DFT results

We ran r2SCAN meta-GGA on cubic Al2 Ca1 Se4 [Fd$\bar{3}$m] and found that its cell volume per atom is 24.6 Å^3/atom.